formula & symmetry & system & theory & surface formation energy [J m-2] \\
\hline
gadolinium cuprate & I4/mmm & (001)-oriented surface & r2SCAN meta-GGA & 1.34 \\